Calculated properties

Pb₂NiGd in P4/nmm, no. 129 | EV93 | density of states N(E) averaged over approximately EF ± 0.2 eV: 0.682 states/eV per atom | degree of spin polarisation around EF: -12.09 % | largest local spin magnetic moment μ_spin: 6.794 Bohr magnetons
CaPb2Te3 in Immm | DFT-r2SCAN | volume: 34.3 Å³ per atom
AgTiSi₂ in P4/nmm, no. 129 | PET-OMat-S (machine-learned potential) | single-crystal elastic constant C44: 69.10 GPa | Poisson's ratio from the Hill-averaged bulk and shear moduli: 0.282 | longitudinal acoustic velocity (polycrystalline average): 5.913 km s⁻¹ | vt (polycrystal): 3.259 km s⁻¹ | θD from the mean sound velocity: 434.3 K
PtTaSSe₃ in P3m1, no. 156 | DFT-PBEsol | density of states N(E) averaged over approximately EF ± 0.2 eV: 0.376 states/eV per atom